Q: What does harmonic transition-state theory on rev-vdW-DF2 give for the reaction Ta(NH2)Cp(CO)2* → TaCp(NH)(CO)2* + H* on N-terminated ε-TaN(10-11) (remark: this method missed its lab check on barriers)?
A: The log10(k1/s⁻¹), forward step, T = 200 °C is 10.1, the log10(k1/s⁻¹), forward step, T = 300 °C is 10.5, the log10(k1/s⁻¹), forward step, T = 400 °C is 10.8 and the log10 of the reverse rate constant in s⁻¹ at 300 °C, per site at unit coverages is -0.2.

Q: What does harmonic transition-state theory on r2SCAN+rVV10//rev-vdW-DF2 give for the reaction Co(iPr-dad)2* → Co(CH3CH(CH3)NCHCNCH(CH3)CH3)(iPr-dad)* + H* on Co/Si-terminated CoSi2(110) (iPr-dad: 1,4-diisopropyl-1,4-diazabutadiene) (remark: the same calculation in rev-vdW-DF2 missed its lab check on barriers)?
A: The log10(k1/s⁻¹), forward step, T = 200 °C is 4.4, the log10(k1/s⁻¹), forward step, T = 300 °C is 5.7, the log10(k1/s⁻¹), forward step, T = 400 °C is 6.6, the log10 of the reverse rate constant in s⁻¹ at 300 °C, per site at unit coverages is -12.6 and the base-10 logarithm of the reactive sticking coefficient at 300 °C is -0.4.

Task: estimate the harmonic transition-state theory on rev-vdW-DF2 result for splitting of CHCCHCH(O)CC* into co-products CHCCHCHO* and C2* on the (100) face of rhodium (remark: this method missed its lab check on barriers; the saddle has no imaginary mode on a rigid slab).
Answer: log10(k1/s⁻¹), forward step, T = 200 °C 4.0, log10(k1/s⁻¹), forward step, T = 300 °C 5.8, log10(k1/s⁻¹), forward step, T = 400 °C 7.0 and log10 of the reverse rate constant in s⁻¹ at 300 °C, per site at unit coverages 5.3

Q: What does harmonic transition-state theory on RPBE//rev-vdW-DF2 give for the reaction Ru(CH2CHCHCH2)(PhEt)* → Ru(PhEt)* + CH2CHCHCH2* on Ru(0001) precovered with 1.3 PhEt per nm² (1.59 nm² cell, PhEt: ethylbenzene) (remark: an adsorbate's ring lies on the surface, and has nearly left its metal; the barrier may be far too high, as the path may not begin at the reactant's lowest pose; DFT didn't follow the whole path; may be too fast, as any rise to the separated fragments isn't counted; the reactant is unbound in this method, so this means little)?
A: The log10(k1/s⁻¹), forward step, T = 200 °C is 2.1, the log10(k1/s⁻¹), forward step, T = 300 °C is 3.9 and the log10(k1/s⁻¹), forward step, T = 400 °C is 5.1.

Q: What does harmonic transition-state theory on optB88-vdW//rev-vdW-DF2 give for the elementary step RuF₅* → RuF₄* + F* on RuAl(100) (Al termination) with C₂H₅ pre-adsorbed at 4.7 per nm² (supercell area of 1.07 nm²) (remark: the same calculation in rev-vdW-DF2 missed its lab check on clean surfaces' barriers; the layer rearranges into a higher form than its reference, and a lower one may exist; it may split as it lands; may be too fast, as any rise to the separated fragments isn't counted)?
A: The log10(k1/s⁻¹), forward step, T = 200 °C is 4.9, the log10(k1/s⁻¹), forward step, T = 300 °C is 6.4 and the log10(k1/s⁻¹), forward step, T = 400 °C is 7.4.

Task: estimate the harmonic transition-state theory on RPBE//rev-vdW-DF2 result for the reaction Ni(acac)* → Ni(CH3C(O)CHC(CH2)O)* + H* on Si-terminated NiSi2(111) (acac: acetylacetonate) (remark: the barrier may be too low, as DFT didn't follow the whole path).
Answer: log10(k1/s⁻¹), forward step, T = 200 °C 5.7, log10(k1/s⁻¹), forward step, T = 300 °C 7.0, log10(k1/s⁻¹), forward step, T = 400 °C 7.9 and log10 of the reverse rate constant in s⁻¹ at 300 °C, per site at unit coverages 6.6

Task: estimate the harmonic transition-state theory on RPBE//rev-vdW-DF2 result for the reaction Ir(MeCp)(cod)* + O* → Ir(cyclo[CCH2CH2CHCHCH2CH2CH])(MeCp)* + OH* on Ir(100) (cod: 1,5-cyclooctadiene) (remark: a lower path, on which other bonds change too, may exist).
Answer: log10 of the forward rate constant in s⁻¹ at 200 °C, per site at unit coverages 4.1, log10 of the forward rate constant in s⁻¹ at 300 °C, per site at unit coverages 5.6 and log10 of the forward rate constant in s⁻¹ at 400 °C, per site at unit coverages 6.7

Q: What does harmonic transition-state theory on r2SCAN+rVV10//rev-vdW-DF2 give for the reaction AlH3(N(CH3)3)* → AlH3* + N(CH3)3* on Mo(110) precovered with 2.3 (Cp) per nm² (supercell area of 1.75 nm²) (remark: the same calculation in rev-vdW-DF2 missed its lab check on clean surfaces' barriers; it may split as it lands; may be too fast, as any rise to the separated fragments isn't counted)?
A: The log10(k1/s⁻¹), forward step, T = 200 °C is 2.4, the log10(k1/s⁻¹), forward step, T = 300 °C is 4.4 and the log10(k1/s⁻¹), forward step, T = 400 °C is 5.8.

Q: What does harmonic transition-state theory on RPBE//rev-vdW-DF2 give for the reaction Al(N(CH3)2)(hfac)* → Al(hfac)* + N(CH3)2* on Al/Cu-terminated η2-CuAl(001) (axes b < c < a) (hfac: hexafluoroacetylacetonate) (remark: the saddle has no imaginary mode on a rigid slab)?
A: The log10(k1/s⁻¹), forward step, T = 200 °C is 2.4, the log10(k1/s⁻¹), forward step, T = 300 °C is 4.3, the log10(k1/s⁻¹), forward step, T = 400 °C is 5.7 and the log10 of the reverse rate constant in s⁻¹ at 300 °C, per site at unit coverages is 8.3.

Task: estimate the harmonic transition-state theory on r2SCAN+rVV10//rev-vdW-DF2 result for the reaction Hf(HN(CH3)2)(N(CH3)2)2Cp(NH)* → Hf(N(CH3)2)2Cp(NH)* + HN(CH3)2* on Hf/N-terminated HfN(100) (remark: the same calculation in rev-vdW-DF2 missed its lab check on barriers; the barrier may be far too high, as the path may not begin at the reactant's lowest pose; no saddle, as the path falls straight to the products).
Answer: log10(k1/s⁻¹), forward step, T = 200 °C 2.7, log10(k1/s⁻¹), forward step, T = 300 °C 4.3, log10(k1/s⁻¹), forward step, T = 400 °C 5.5 and log10 of the reverse rate constant in s⁻¹ at 300 °C, per site at unit coverages -2.5

Task: estimate the harmonic transition-state theory on RPBE//rev-vdW-DF2 result for the elementary step Rh(C₂H₄)₂* → Rh(C₂H₄)* + C₂H₄* on RhAl(110) (Al/Rh termination) precovered with 4.0 Al(CH₃) per nm² (supercell area of 1.01 nm²) (remark: an adsorbed state may be short-lived).
Answer: log10(k1/s⁻¹), forward step, T = 200 °C 10.7, log10(k1/s⁻¹), forward step, T = 300 °C 11.5 and log10(k1/s⁻¹), forward step, T = 400 °C 12.0

Task: estimate the harmonic transition-state theory on rev-vdW-DF2 result for the reaction Ni(Me-amd)2* + H* → Ni(Me-amd)* + HMe-amd* on Al/Ni-terminated NiAl(110) precovered with 11.0 H per nm² (1.64 nm² cell, HMe-amd: N,N'-dimethylacetamidine, Me-amd: N,N'-dimethylacetamidinate) (remark: this method missed its lab check on clean surfaces' barriers; the barrier may be far too high, as the path may not begin at the reactant's lowest pose; the surface itself rearranges; the layer rearranges into a higher form than its reference, and a lower one may exist; the path's real top is probably higher; the barrier may be too low, as DFT didn't follow the whole path; a lower path may have been missed; only an estimate, as no saddle converged; may be too fast, as any rise to the separated fragments isn't counted).
Answer: log10 of the forward rate constant in s⁻¹ at 200 °C, per site at unit coverages -13.5, log10 of the forward rate constant in s⁻¹ at 300 °C, per site at unit coverages -8.7 and log10 of the forward rate constant in s⁻¹ at 400 °C, per site at unit coverages -5.4

Q: What does harmonic transition-state theory on RPBE//rev-vdW-DF2 give for the reaction CH2CHCHCH2* → CH2CHCHCH* + H* on Si-terminated hexagonal MoSi2(10-11)?
A: The log10(k1/s⁻¹), forward step, T = 200 °C is 4.3, the log10(k1/s⁻¹), forward step, T = 300 °C is 5.6, the log10(k1/s⁻¹), forward step, T = 400 °C is 6.6, the log10 of the reverse rate constant in s⁻¹ at 300 °C, per site at unit coverages is 6.8 and the base-10 logarithm of the reactive sticking coefficient at 300 °C is -8.0.

Q: What does harmonic transition-state theory on rev-vdW-DF2 give for the reaction Al(CH3CH(CH2)CH3)(acac)* → Al(CH3CH(CH2)CH3)* + acac* on Al/Cu-terminated θ-CuAl2(101) (acac: acetylacetonate) (remark: this method missed its lab check on barriers)?
A: The log10(k1/s⁻¹), forward step, T = 200 °C is 0.3, the log10(k1/s⁻¹), forward step, T = 300 °C is 2.9, the log10(k1/s⁻¹), forward step, T = 400 °C is 4.7 and the log10 of the reverse rate constant in s⁻¹ at 300 °C, per site at unit coverages is 7.4.

Task: estimate the harmonic transition-state theory on RPBE//rev-vdW-DF2 result for the reaction Ti(CH₃)₂* → Ti(CH₃)* + CH₃* on Si/Ti-terminated C54-TiSi₂(131) (axes a < b < c) (remark: the surface itself rearranges; no saddle was found on the path).
Answer: log10(k1/s⁻¹), forward step, T = 200 °C 0.6, log10(k1/s⁻¹), forward step, T = 300 °C 3.1, log10(k1/s⁻¹), forward step, T = 400 °C 4.8 and log10 of the reverse rate constant in s⁻¹ at 300 °C, per site at unit coverages 11.4

Q: What does harmonic transition-state theory on optB88-vdW//rev-vdW-DF2 give for the surface reaction Si₃H₈* → SiH₃SiHSiH₃* + H* on the (110) face of CsCl-type RuSi with mixed Ru–Si termination and 2.1 preadsorbed C(CH2)3 per nm² (0.97 nm² cell, tmm: trimethylenemethane) (remark: the same calculation in rev-vdW-DF2 missed its lab check on clean surfaces' barriers; an adsorbate has partly split; it may split as it lands; the barrier may be far too high, as the path may not begin at the reactant's lowest pose)?
A: The log10(k1/s⁻¹), forward step, T = 200 °C is 3.2, the log10(k1/s⁻¹), forward step, T = 300 °C is 5.3 and the log10(k1/s⁻¹), forward step, T = 400 °C is 6.8.

Task: estimate the harmonic transition-state theory on optB88-vdW//rev-vdW-DF2 result for the reaction SiFI2* → SiI2* + F* on Si-terminated Mo5Si3(110) (remark: the same calculation in rev-vdW-DF2 missed its lab check on barriers).
Answer: log10(k1/s⁻¹), forward step, T = 200 °C 4.9, log10(k1/s⁻¹), forward step, T = 300 °C 6.2, log10(k1/s⁻¹), forward step, T = 400 °C 7.2 and log10 of the reverse rate constant in s⁻¹ at 300 °C, per site at unit coverages 5.9

Task: estimate the harmonic transition-state theory on RPBE//rev-vdW-DF2 result for *CF₂O → *CFO + *F over Pt(111) (remark: the reactant is unbound in this method, so this means little).
Answer: log10(k1/s⁻¹), forward step, T = 200 °C 0.8, log10(k1/s⁻¹), forward step, T = 300 °C 2.4 and log10(k1/s⁻¹), forward step, T = 400 °C 3.6

Task: estimate the harmonic transition-state theory on rev-vdW-DF2 result for the formation of CoCl* and Cl* from CoCl₂* on the Co/Si-terminated CoSi(100) slab with Co preadsorbed at an areal density of 20.5 nm⁻² (supercell area of 1.17 nm²) (remark: this method missed its lab check on clean surfaces' barriers; it may split as it lands).
Answer: log10(k1/s⁻¹), forward step, T = 200 °C 11.6, log10(k1/s⁻¹), forward step, T = 300 °C 11.8 and log10(k1/s⁻¹), forward step, T = 400 °C 11.9

Q: What does harmonic transition-state theory on r2SCAN+rVV10//rev-vdW-DF2 give for the reaction SiH3N(CH3)2* → SiH2N(CH3)2* + H* on Si-terminated tetragonal WSi2(112) precovered with 9.6 CO per nm² (1.24 nm² cell) (remark: the same calculation in rev-vdW-DF2 missed its lab check on clean surfaces' barriers; the surface itself rearranges; the layer rearranges into a lower form than its reference; an adsorbed state may be short-lived; the layer has a lower arrangement that the search missed; the barrier may be far too high, as the path may not begin at the reactant's lowest pose; the saddle has no imaginary mode on a rigid slab; counts from the reactant's rearranged layer; the search may have missed a lower arrangement of the layer; may include a further rebuilding of the surface; the layer is metastable; may be too fast, as any rise to the separated fragments isn't counted)?
A: The log10(k1/s⁻¹), forward step, T = 200 °C is 4.0, the log10(k1/s⁻¹), forward step, T = 300 °C is 5.5 and the log10(k1/s⁻¹), forward step, T = 400 °C is 6.6.

Q: What does harmonic transition-state theory on RPBE//rev-vdW-DF2 give for the reaction Ti(N(CH3)2)3Cp(NH)* → Ti(HN(CH3)2)(N(CH3)2)2CpN* on N/Ti-terminated TiN(100) (remark: only an estimate, as no saddle converged; further bonds break past the saddle)?
A: The log10(k1/s⁻¹), forward step, T = 200 °C is 5.4, the log10(k1/s⁻¹), forward step, T = 300 °C is 6.9, the log10(k1/s⁻¹), forward step, T = 400 °C is 7.9 and the log10 of the reverse rate coefficient in s⁻¹ at 300 °C is -1.8.

Q: What does harmonic transition-state theory on optB88-vdW//rev-vdW-DF2 give for *CH₃F → *CH₃ + *F over Co(0001) (remark: the same calculation in rev-vdW-DF2 missed its lab check on barriers; the barrier may be too low, as DFT didn't follow the whole path)?
A: The log10(k1/s⁻¹), forward step, T = 200 °C is 3.1, the log10(k1/s⁻¹), forward step, T = 300 °C is 4.9, the log10(k1/s⁻¹), forward step, T = 400 °C is 6.1, the log10 of the reverse rate constant in s⁻¹ at 300 °C, per site at unit coverages is -3.9 and the base-10 logarithm of the reactive sticking coefficient at 300 °C is -7.2.